DFT results

| crystal | case | theory | remark | result |
|---|---|---|---|---|
| Si(110) with H termination away from the reaction site | reaction SiH3CH3(g) → SiH2CH3* + H* (dissociative adsorption) at two top atoms that face each other across a trough (bare Si and bare Si), 1.25 nm² cell | transition-state theory on rev-vdW-DF2//r2SCAN+rVV10 | r2SCAN+rVV10 missed its lab check on barriers | log₁₀ of the rate of crossing the barrier from the gas, per free site, in s⁻¹, at p = 1 Torr and T = 400 °C 4.0; log₁₀ of the rate of crossing the barrier from the gas, per free site, in s⁻¹, at p = 1 Torr and T = 600 °C 3.5; log₁₀ of the rate of crossing the barrier from the gas, per free site, in s⁻¹, at p = 1 Torr and T = 800 °C 3.2; log₁₀ of the rate of crossing the barrier from the gas, per free site, in s⁻¹, at p = 1 Torr and T = 1000 °C 3.1 |
| initial complex of WCl5 with Ga(CH3)3 on the gas-phase ligand-exchange pathway to W(CH3)Cl4 + Ga(CH3)2Cl | doublet | ωB97X-D3(BJ) | - | ΔS(298 K, 1 bar) relative to separated reactants -151.3 J/(mol K); Hirshfeld charge of the first reactant fragment 0.21 e; spin density summed over the first reactant's atoms 0.99 |